DFT results

B in place of one Ru atom 3.9 Å below the stepped Ru(10-15) surface by BEEF-vdW on rescaled rev-vdW-DF2 geometries (remark: the same calculation in rev-vdW-DF2 missed its lab check on pure metals) => substitution energy (B taken from gaseous BH3 minus 3/2 H2, Ru returned to solid Ru) 1.05 eV
amorphous InGaZnO4, O atom (bonded to 2 In and 1 Ga; 3.35 Å from the defect) at an O vacancy holding one H (charge -1; as H on metal; the missing O was bonded to 2 In, 1 Ga and 1 Zn; nearest metals In at 2.1 Å, Ga at 2.1 Å, Zn at 2.2 Å, In at 2.3 Å and Zn at 3.3 Å) by LAK on r²SCAN geometries (remark: such values missed their lab check; a learned potential made the glass; it may ionize in a larger cell; metals trap two of the electrons, and in HSE06 such forms are almost never as stable as charge +1) => quadrupole coupling C_Q of ¹⁷O 3.52 MHz
CH3F on the (0001) face of low-quartz SiO2 bearing 9.7 geminal silanol groups per nm², coverage 0.70 per nm², intact by r²SCAN+rVV10 => shortest nonbonded distance from adsorbate F to surface Si 3.12 Å, largest change in C-F bond length on adsorption 0.012 Å, largest change in C-H bond length on adsorption -0.002 Å
diamond cubic silicon (space group Fd-3m, cubic), vanadium interstitial, in the lowest form on its migration path by DFT (r2SCAN) (remark: this method missed its lab check) => isotropic principal value of the elastic dipole (positive if it expands the crystal) (charge +2, Fermi level at the valence band top) 4.6 eV